First-principles data

According to DFT-PBEsol, Pb2Si2GeC3 (Fmm2) has a mean distance from C to its 4 nearest neighbours of 2.160 Å. According to DFT-r2SCAN, Si<sub>2</sub>CSn (Cm, no. 8) has a mean distance from C to its 4 nearest neighbours of 1.967 Å.